HSE06 hybrid DFT predicts that nitrogen on the oxygen site paired with a gallium-on-zinc antisite defect in indium gallium zinc oxide InGaZnO4 (P2/m) (Ga and Zn ordered in rows, charge +1, spin 1/2, on the O site with 2 Ga and 2 Zn at a mean 2.03 Å, about Cs symmetry, nucleus: In with 6 O at 2.14 to 2.22 Å, 3.22 Å from the atom with the most spin) (remark: the isotropic part lacks core polarization) has a ¹¹⁵In isotropic hyperfine constant of -22.1 MHz and an anisotropic ¹¹⁵In hyperfine interaction constant b (A∥ = a + 2b) of -0.33 MHz.

r2SCAN meta-GGA predicts that V_O with NH added, near the amorphous HfO2/amorphous In2O3 interface (depth in a-HfO2 = 2.0 Å, relative to interface 1) (remark: one site in one model; a lower structure may be missing; the passivant doesn't stay bonded at the defect; includes a wider rearrangement of the stack; not checked against measurements) has an E_pass (N2 and H2 molecular references, < 0 if exothermic) at EF = E_midgap of amorphous In2O3 of 0.11 eV and a passivation energy by reaction with NH3 and release of H2, negative if exothermic, Fermi level at midgap of amorphous In2O3 of 1.10 eV.

optB88-vdW//rev-vdW-DF2 gives splitting of chemisorbed CH2NH2 into adsorbed CH2NH and a hydrogen adatom on Si-terminated TaSi2(10-12) (remark: the same calculation in rev-vdW-DF2 missed its lab check) an Ea from the adsorbed reactant of 1.26 eV.

rev-vdW-DF2 gives HCOOH adsorbed on the W (110) facet an adsorption-induced change in zero-point energy of 0.01 eV, an adsorbate net charge from Bader charge analysis of -1.03 e, a ΔΦ upon adsorption (1 adsorbate per 1.14 nm²) of -0.49 eV and a harmonic ν_max of the adsorbate of 3496 cm⁻¹.